Task: estimate the r2SCAN result for the (001) surface of BeP2 (C2/c) (11.2 Å film).
Answer: mean nearest-neighbor separation 2.138 Å, geometric slab thickness excluding atomic radii 10.11 Å and smallest interatomic separation 2.063 Å

Q: What does WC give for Hg substituting for Al (Hg_Al) in fluorite-type platinum dialuminide (Fm-3m) (1 in 16)?
A: The electronic density of states near the Fermi level (within about 0.4 eV) is 0.384 states/eV per atom.